First-principles data

Task: estimate the r2SCAN+rVV10 result for BaAgP (I4_1md, no. 109).
Answer: mean Bader charge (Ba) 1.33 e, mean Bader charge (Ag) -0.16 e and mean Bader charge (P) -1.17 e

Task: estimate the DFT (r2SCAN) result for Pt2Zn (P2/m, no. 10).
Answer: mean Bader charge (Pt) -0.36 e and mean Bader charge (Zn) 0.71 e

Q: What does DFT (r2SCAN) give for Na2Si2S5 (Cmcm, no. 63)?
A: The mean Bader charge (Na) is 0.88 e, the mean Bader charge (Si) is 2.70 e and the mean Bader charge (S) is -1.43 e.

Task: estimate the r2SCAN+rVV10 result for RbTiIBr4 (C2/m, no. 12).
Answer: mean Bader charge (Rb) 0.86 e, mean Bader charge (Ti) 1.88 e, mean Bader charge (I) -0.57 e and mean Bader charge (Br) -0.54 e

Task: estimate the DFT (r2SCAN) result for La7Sn3C2 (Cmmm, no. 65).
Answer: mean Bader charge (La) 1.34 e, mean Bader charge (Sn) -1.81 e and mean Bader charge (C) -1.97 e

Q: What does DFT (r2SCAN) give for MoCo2Pt (I-4m2, no. 119)?
A: The mean Bader charge (Mo) is 0.87 e, the mean Bader charge (Co) is 0.10 e and the mean Bader charge (Pt) is -1.06 e.

Task: estimate the DFT (r2SCAN) result for CuZnP (P3m1).
Answer: mean Bader charge (Cu) 0.21 e, mean Bader charge (Zn) 0.64 e and mean Bader charge (P) -0.85 e

Task: estimate the DFT (r2SCAN) result for ZrTi2O (Cmmm, no. 65).
Answer: mean Bader charge (Zr) 0.85 e, mean Bader charge (Ti) 0.33 e and mean Bader charge (O) -1.50 e